Computed values

* NaAsS2 [P21/c]: r2SCAN elastic tensor component C44 8.0 GPa, elastic tensor component C55 5.5 GPa, elastic tensor component C66 6.8 GPa, elastic tensor component C15 -0.5 GPa, elastic tensor component C25 -5.9 GPa, elastic tensor component C35 -2.8 GPa
* Sr₃LaAl₈ [R3m]: r2SCAN elastic tensor component C11 113 GPa, elastic tensor component C12 26.8 GPa, elastic tensor component C13 28.1 GPa, elastic tensor component C33 114 GPa, elastic tensor component C44 42.9 GPa, elastic tensor component C14 0.9 GPa